Computed values

brownmillerite-type In2Sr2O5, +0.8% isotropic strain within the (100) plane by PBE0 → calculated band gap E_g 3.0 eV
Sn4V (I-42m, no. 121), uniaxial [100] strain of +2% by r²SCAN → total magnetic moment per atom 0.0 Bohr magnetons per atom
CdCaPH (P6_3mc, no. 186), -1% isotropic strain within the (0001) plane by TASK → harmonic mean of the directional hole effective masses 0.593 m0
Sn4AuPt2 (R-3m, no. 166) by TPSS (remark: doubtful: it includes the strain energy of another functional's geometry) → ΔH_f -0.4 eV atom⁻¹